Computed values

tetragonal Nb4N5 (100) (I4/m), 13.7 Å film / DFT (PBEsol) / density of states within about 0.2 eV of the Fermi level: 0.317 states/eV per atom
monoclinic TiZrTe4 (P2/m), Ca_Ti defect, 1 in 4 / r2SCAN+rVV10 / density of states within about 0.4 eV of the Fermi level: 0.290 states/eV per atom
tetragonal Ca4K2RbCsSb4 (I4mm) / AK13 / mean electronic relative permittivity: 4.726 / long-wavelength refractive index (mean over directions): 2.174 / birefringence (extraordinary less ordinary index): -0.185
monoclinic Re2Mo2S5Te3 (Pm), Cl_S defect (site 4 of 5), 1 in 10 / r2SCAN+rVV10 / substitution energy: 0.7 eV
orthorhombic Al3Zr2 (Fdd2), W_Zr defect, 1 in 12 / hybrid DFT (HSE06) / density of states within about 0.4 eV of the Fermi level: 0.326 states/eV per atom
tetragonal AlGaAu2Ca (P4/nmm) / optPBE-vdW (remark: doubtful: it includes the strain energy of another functional's geometry) / formation energy: -0.6 eV per atom
triclinic Zn4Cd2STe5 (P1), Li_Zn defect (site 2 of 4), 1 in 8 / DFT (r2SCAN) (remark: doubtful: it includes the strain energy of another functional's geometry) / substitution energy: 0.0 eV
trigonal Sn2Ni2ScLa (10-10) (P-3m1), 3.8 Å film / DFT (r2SCAN) / mean distance to the nearest neighbour: 2.676 Å / distance between the film's outermost nuclei: 2.998 Å / shortest distance between two atoms: 2.486 Å